[PBEsol on HSE06 geometries] hexagonal La₂O₃, (Hf_La–V_La) defect complex, charge -1, spin 1/2, about C1 symmetry, nucleus: La with 8 O at 2.38 to 2.89 Å, 2.79 Å from the atom with the most spin (remark: this charge is never the stable one; not fully relaxed; the isotropic part lacks core polarization): isotropic ¹³⁹La hyperfine coupling a = -15.1 MHz, axial ¹³⁹La hyperfine coupling b (A∥ = a + 2b) = -0.84 MHz